DFT results

- TaSSe [P63mc], neutral H interstitial (H_i), supercell of 24 atoms: DFT-LDA N(E) within ~0.4 eV of E_F 0.535 states/eV per atom
- Ba2MnFeO6 [P4/mmm]: r2SCAN meta-GGA N(E) within ~0.4 eV of E_F 0.159 states/eV per atom, spin polarisation near the Fermi level 52.62 %, largest local spin magnetic moment μ_spin 3.155 Bohr magnetons
- NbPt2Se6 [P-3m1]: rev-vdW-DF2 N(E) within ~0.4 eV of E_F 0.353 states/eV per atom
- CuAlSiSe4 [C2], substitutional Mg impurity at the Cu site (Mg_Cu), sublattice concentration 1/6: GGA-PBE (remark: doubtful) N(E) within ~0.4 eV of E_F 0.263 states/eV per atom